PBEsol predicts that TiWGe in P-62m has a DOS near EF (about ±0.2 eV) of 0.882 states/eV per atom.
PBE predicts that NiLa2S4 in I4/mmm, #139 has a DOS near EF (about ±0.2 eV) of 0.725 states/eV per atom, a spin polarisation in the vicinity of the Fermi level of -49.91 % and a max. atomic spin moment ms of 0.703 μ_B.
LDA (VWN) gives Pt2NiCd in C2/m (+0.5% biaxial strain in the (010) plane) a DOS near EF (about ±0.2 eV) of 0.956 states/eV per atom and a ⟨vF⟩ of 3.428 10⁵ m/s.
PBE gives VGeSi in F222, #22 a DOS near EF (about ±0.2 eV) of 0.602 states/eV per atom.
r2SCAN predicts that BiNi2Br in P-6m2, #187 (under 10 GPa) has a DOS near EF (about ±0.2 eV) of 0.363 states/eV per atom and a ⟨vF⟩ of 5.338 10⁵ m/s.
LDA gives RhCo in R-3m a DOS near EF (about ±0.2 eV) of 1.678 states/eV per atom, a ⟨vF⟩ of 3.371 10⁵ m/s, a spin polarisation in the vicinity of the Fermi level of -13.59 % and a max. atomic spin moment ms of 1.702 μ_B.
SCAN predicts that ordered EuS0.5Te0.5 in R-3m, #166 (remark: doubtful) has a DOS near EF (about ±0.2 eV) of 0.500 states/eV per atom and a spin polarisation in the vicinity of the Fermi level of 90.83 %.
PBE gives Cu2CoMo in Amm2, #38 (+3% uniaxial strain parallel to [100]) a DOS near EF (about ±0.2 eV) of 0.841 states/eV per atom, a spin polarisation in the vicinity of the Fermi level of -20.28 %, a max. atomic spin moment ms of 0.551 μ_B, a strain energy Es of 8.466 meV/atom and a uniaxial stress (+ tensile, − compressive) of 7.355 GPa.
r2SCAN gives FeCoNi in I4mm (+1% biaxial strain in the (100) plane) a DOS near EF (about ±0.2 eV) of 0.766 states/eV per atom, a ⟨vF⟩ of 3.449 10⁵ m/s, a spin polarisation in the vicinity of the Fermi level of -66.73 % and a max. atomic spin moment ms of 2.908 μ_B.
PBEsol predicts that WC in Fm-3m has a DOS near EF (about ±0.2 eV) of 0.521 states/eV per atom.
r2SCAN+rVV10 predicts that Nb4HfC5 in R-3m, #166 has a DOS near EF (about ±0.2 eV) of 0.238 states/eV per atom.
PBEsol gives niobium monophosphide (NbP) in P63/mmc, #194 a DOS near EF (about ±0.2 eV) of 0.637 states/eV per atom and a ⟨vF⟩ of 3.671 10⁵ m/s.